First-principles data

At the r2SCAN+D4 level, ordered MoSe0.5S1.5 (space group #156) shows a volume of 18.8 Å^3/atom.
At the r²SCAN level, CrRh18Zn10B8 (space group P4/mbm) shows a computed band gap of 0.00 eV.